Simulation summary

compound; space group; system; method; result
trigonal BaIrPdO6; P312; -2.4% (0001) biaxial strain; MACE-MPA-0 (machine-learned potential); volume 15.4 Å³ per atom
hexagonal KGdPo2; P63/mmc; -; LDA+U; magnetic moment 1.75 μB per atom
ZrAuCuZn; F-43m; -; WC; "density of states within about 0.2 eV of the Fermi level 0.354 states/eV per atom; mean Fermi velocity 5.413 10⁵ m/s"
rhombohedral LuZrN2; R-3m; -; r2SCAN+D3(BJ)+SOC; formation energy -2.11 eV per atom